Simulation summary

alpha-cristobalite SiO$_{2}$ (101) surface carrying 4.9 × 10¹⁴ single silanols/cm², band of the Si-O stretch of O bonded to Hf and Si (mixed with the Hf-O stretch of O bonded to Hf and Si; one mode per cell) at the reacting site before the step O-Hf(C5H5)(NMe2)2* → O-HfH(C5H5)(NMe2)* + MeN=CH2 (earlier: HfCp(NMe2)3 binds at O-H and loses NMe2 as HNMe2), 1.6 nm² cell / rev-vdW-DF2 (remark: not checked against measurements) / per-cell infrared absorption intensity for light polarized normal to the surface 310 km/mol